Simulation summary

harmonic transition-state theory on r²SCAN+rVV10//rev-vdW-DF2 predicts that the reaction Ru(dmbd)(CO)3* → Ru(CH3C(CH)C(CH2)CH3)(CO)3* + H* on Ru(0001) precovered with 5.0 O per nm² (1.59 nm² cell, dmbd: 2,3-dimethylbutadiene) (remark: the same calculation in rev-vdW-DF2 missed its lab check on clean surfaces' barriers; may be too fast, as any rise to the separated fragments isn't counted) has a log₁₀ of the forward rate constant k$_f$ (s⁻¹) at 200 °C of 4.7, a log₁₀ of the forward rate constant k$_f$ (s⁻¹) at 300 °C of 6.2, a log₁₀ of the forward rate constant k$_f$ (s⁻¹) at 400 °C of 7.3 and a decadic logarithm of the reactive sticking coefficient at 300 °C in the absence of blocking by the layer of 0.0.
LAK on r²SCAN geometries predicts that an O atom (bonded to 1 In, 1 Ga and 1 Zn; 3.86 Å from the defect) at an O vacancy (charge 0; the missing O was bonded to 4 In; nearest metals In at 1.9 Å, In at 2.2 Å, In at 2.6 Å, In at 2.7 Å and Zn at 3.2 Å) in a-InGaZnO (In:Ga:Zn = 2:1:1) (remark: such values missed their lab check; a learned potential made the glass) has a C_Q(¹⁷O) of 3.61 MHz.
binary-encounter-Bethe (BEB) theory on Hartree-Fock orbitals with an ωB97M-V threshold predicts that gaseous GaMeI2 (name: diiodo(methyl)gallium) (remark: not checked against measurements) has a peak total electron-impact ionisation cross-section of 16.0 Å² and an electron energy at the ionization cross section maximum of 60 eV.
rev-vdW-DF2 with HSE06 band edges predicts that an interstitial Ni atom (Ni$_{i}$) in Al$_3$YN$_4$ in Cm (atomically ordered alloy, each species in equilibrium with its pure elemental phase) (remark: a lower state may be missing; not checked against measurements) has a defect formation enthalpy with the Fermi energy at midgap of 2.12 eV and an equilibrium charge state for a mid-gap Fermi level of 0.00 e.
r²SCAN+rVV10//rev-vdW-DF2 gives an adsorbed Cl atom on the Si-terminated HfSi(210) surface (b < c < a) (remark: the same calculation in rev-vdW-DF2 missed its lab check on binding energies) a ΔG$_{ads}$ (harmonic approximation, 200 °C, 10 Pa) of -3.13 eV, a ΔG$_{ads}$ (harmonic approximation, 300 °C, 10 Pa) of -2.93 eV and a ΔG$_{ads}$ (harmonic approximation, 400 °C, 10 Pa) of -2.73 eV.
HSE06-D3(BJ)//r²SCAN+rVV10 with a ωB97M-V cluster correction gives the etch step (*N)2(*NH)Si(OH) + HF(g) → (*N)(*NH)SiF(OH) + *NH (HF breaking the Si-N back bond (to *N)) on β-Si$_3$N$_4$(0001) (NH$_2$: 6.0 nm⁻², NH: 6.0 nm⁻²) (computational cell spanning 1.50 nm² in the surface plane) (remark: not checked against measurements) an energy change on adsorption of the intact reactant (negative if bound) of -0.68 eV and an energy change on forming the product from the separated reactants of 0.16 eV.
HSE06 on r²SCAN geometries gives an O atom (bonded to 1 Ga and 2 Zn at 1.86 to 1.98 Å) in InGaZnO$_4$ with an amorphous structure (undefected host, quenched structure no. 6) (remark: such values missed their lab check; a learned potential made the glass) a C_Q(¹⁷O) of -3.41 MHz.
r²SCAN on PBEsol geometries gives amorphous Co35Al65 (melt-quenched) (remark: a learned potential made the glass) an approximate relative weight of Co states in the projected DOS at E$_F$ of 91 % and an approximate relative weight of Al states in the projected DOS at E$_F$ of 9 %.